Simulation summary

Co3PtAl4 (P4/mmm), Zn substituting for Al, 1 in 16 / HSE / density of states within about 0.4 eV of the Fermi level: 0.270 states/eV per atom
Al6 Ti1 (C2/m), neutral Ti vacancy, 56-atom simulation cell / GGA-PBEsol / density of states within about 0.4 eV of the Fermi level: 0.605 states/eV per atom
Sc10Ge3Te3 (P31m) / GGA-PBEsol / density of states within about 0.4 eV of the Fermi level: 0.791 states/eV per atom
Al1 La1 Zn1 (Imm2) / r²SCAN (remark: doubtful: the average over energy may be far from the value at the Fermi level itself, and can even change the other way) / density of states within about 0.4 eV of the Fermi level: 0.521 states/eV per atom
Co1 V1 (Pm-3m) / HSE / density of states within about 0.4 eV of the Fermi level: 0.258 states/eV per atom / spin polarisation near the Fermi level: 61.96 % / largest spin moment on one atom: 1.852 μB
Cd1 In7 Sn1 (Fmm2) / GGA-PBEsol / density of states within about 0.4 eV of the Fermi level: 0.443 states/eV per atom / energy of mixing from CdIn8 and CdSn8 in the I4/mmm structure: 0.743 meV/atom
In2 N1 Ti6 (P4/mmm), Ti-site Sn (14-fold site), x_Sn = 8.33% / r²SCAN / density of states within about 0.4 eV of the Fermi level: 1.080 states/eV per atom
CrCuAl (P4/nmm) / BEEF-vdW / density of states within about 0.4 eV of the Fermi level: 0.484 states/eV per atom
NiAuSn4 (P4/mmm), neutral C interstitial, 24-atom cell / r²SCAN / density of states within about 0.4 eV of the Fermi level: 0.421 states/eV per atom
ordered Sn0.4Ge0.2Si0.4 (C2/m), Ge-site Sb, 1 of 6 replaced / r²SCAN (remark: doubtful) / density of states within about 0.4 eV of the Fermi level: 0.284 states/eV per atom
TiNi3Si4 (Pm), neutral Ti interstitial, 32-atom cell / HSE (remark: doubtful: a label or description may not fit the structure that was computed) / density of states within about 0.4 eV of the Fermi level: 0.334 states/eV per atom
Ag1 Ga1 La4 (P4/mcc) / GGA-PBEsol / density of states within about 0.4 eV of the Fermi level: 1.274 states/eV per atom
C2 Mo5 N6 Ta6 V1 (P4mm), middle pair / HSE / density of states within about 0.4 eV of the Fermi level: 0.357 states/eV per atom
In1 S6 Ti3 (P-3m1), S-site P (site 1 of 3), 1 of 18 replaced / HSEsol / density of states within about 0.4 eV of the Fermi level: 0.233 states/eV per atom
C38-type MnAlGe, Ge-site Bi, 1 of 8 replaced / r2SCAN+rVV10 / density of states within about 0.4 eV of the Fermi level: 0.358 states/eV per atom / spin polarisation near the Fermi level: 20.58 % / net spin moment of the cell: 20.3 μB / largest spin moment on one atom: 3.015 μB
Ag3 Bi8 Ca4 (P-4m2), neutral Bi vacancy (site 1 of 4), 30-atom simulation cell / GGA-PBEsol / density of states within about 0.4 eV of the Fermi level: 0.510 states/eV per atom
Mo1 W8 (I4/mmm), neutral N interstitial defect, 27-atom simulation cell / r²SCAN / density of states within about 0.4 eV of the Fermi level: 0.514 states/eV per atom
Bi6 In8 Mg1 (R-3), Bi-site Pb, 1 of 12 replaced / GGA-PBEsol / density of states within about 0.4 eV of the Fermi level: 0.412 states/eV per atom
In2 S4 Sc1 (Imma), neutral Cu interstitial defect, 28-atom simulation cell / OFR2 / density of states within about 0.4 eV of the Fermi level: 0.281 states/eV per atom
Ti2AlC MAX phase, Al-site Pb, x_Pb = 5.56% / r²SCAN / density of states within about 0.4 eV of the Fermi level: 0.367 states/eV per atom
As1 Mg1 P1 Pd5 Y1 (P4mm) / LAK / density of states within about 0.4 eV of the Fermi level: 0.274 states/eV per atom
Ta3Mo3CN3 (P4mm), V substituting for Mo (next to 2 N), 1 in 12 / GGA-PBEsol / density of states within about 0.4 eV of the Fermi level: 0.440 states/eV per atom
A15 Mo3Sn, Sn-site As, x_As = 25% / BEEF-vdW / density of states within about 0.4 eV of the Fermi level: 0.587 states/eV per atom
Ba1 Ge2 Ni1 Sn1 (Fmm2) / GGA-PBEsol / density of states within about 0.4 eV of the Fermi level: 0.402 states/eV per atom